| formula | system | theory | remark | result |
|---|---|---|---|---|
| amorphous gallium zinc oxide with an atomic Ga:Zn ratio of 1:1 | O atom (neighbours Ga at 1.87 Å (which has 4 O), Ga at 1.93 Å (4 O), Zn at 1.97 Å (3 O), Ga at 2.19 Å (5 O); 3.08 Å from the defect) at interstitial H (charge -1; as H on metal; nearest metals Zn at 1.6 Å, Zn at 2.2 Å, Zn at 2.4 Å, Zn at 2.8 Å and Ga at 2.8 Å) | r2SCAN | not checked against measurements; a learned potential made the glass; usually not the lowest form at this charge; includes a lasting rearrangement of the glass; without the cell's charged background, about 0.2 eV higher per unit of positive charge; with the core hole its sign may differ | initial-state O 1s binding energy relative to the average for oxygen in the defect-free film 0.58 eV; ΔEB(O 1s, initial state) with respect to the same site in the defect-free cell 0.68 eV |
| initially adsorbate-free p(2×2) asymmetric-dimer Si(100) slab with F added at an areal density of 13.5 nm⁻² | one impact of a neutral 15 eV Ar atom, incident along the normal, aimed at a point 0.1 Å from the highest Si atom, on a line that passes 1.30 Å from F 0.8 Å above the top and 1.50 Å from F 0.6 Å above the top, slab at 0 K | r2SCAN molecular dynamics | the total energy wasn't well conserved; one trajectory, not a mean | maximum E_recoil over all Si atoms of the slab 2.86 eV; maximum E_recoil over all F atoms of the slab 2.84 eV |
| cubic diamond (C) | Y at a substitutional site (YC), net spin 0 μB at charge +1 and 1 μB at charge 0 | HSE06 | the spin is unsure; may be a broken-symmetry spin state; such values missed their lab check | emission FWHM at 0 K for electron capture in charge state +1 0.19 eV; emission FWHM at 0 K for hole capture in charge state 0 0.20 eV |
| rutile GeO2 (P42/mnm) with Ce/(Ce+Ge) = 4.17% (1.5×10²¹ cm⁻³) | periodic array of neutral dopants, undoped r2SCAN lattice, site symmetry mmm, no SOC | TASK on r2SCAN geometries | the same calculation in HSE06 missed its lab check; another form is close in energy, and other methods may prefer it; other states lie between the host-like edges | theoretical change in Eg with doping (host-like valence edge to host-like conduction edge) 0.258 eV |